Task: estimate the SCAN result for Ge$_3$O$_8$Zr (space group P2).
Answer: electron effective mass 0.38 mₑ

Q: What does vdW-DF-cx give for Cu$_2$InSn (space group Pmc2$_1$) (remark: doubtful: it includes the strain energy of another functional's geometry)?
A: The heat of formation is 0.0 eV atom⁻¹.